## Y3Co2Sn3 in C2/m, (010) surface, 6.5 Å film
HSE12s results
remark: doubtful: it includes the strain energy of another functional's geometry
surface energy σ: 1.56 J m-2

## TiPtTe4 in P-3m1, Sb substituting for Pt, 1 in 4
DFT-r2SCAN results
density of electronic states g(E) within roughly 0.4 eV on either side of the Fermi level: 0.463 states/eV per atom

## Pd4Ni5 in I4/mmm
HISS results
magnetization M: 0.56 μB per atom

## D022 TaAl3 in I4/mmm, Pb substituting for Al (site 1 of 2), 1 in 27
DFT-PBEsol results
density of electronic states g(E) within roughly 0.4 eV on either side of the Fermi level: 0.231 states/eV per atom

## Zr3Au (110) in P4/mmm, 6.8 Å film
DFT-r2SCAN results
surface energy σ: 1.69 J m-2

## SnGeSi2O8 in P-4, H substituting for O (next to 1 Si), 1 in 16
DSH results
remark: doubtful
calculated maximum gap around the Fermi energy: 4.091 eV

## CaLa2HfO6 in P21/c, Ag substituting for Ca, 1 in 4
DFT-PBEsol results
remark: doubtful: the moment doesn't fit the electron count, so bands are partly filled on this k-mesh
net spin magnetization integrated over the cell: 0.778 Bohr magnetons
maximum site-projected spin moment: 0.330 Bohr magnetons

## 4Hb-TaS2 in P63/mmc, Na substituting for Ta (site 2 of 2), 1 in 12
r2SCAN+D3(BJ) results
density of electronic states g(E) within roughly 0.4 eV on either side of the Fermi level: 0.466 states/eV per atom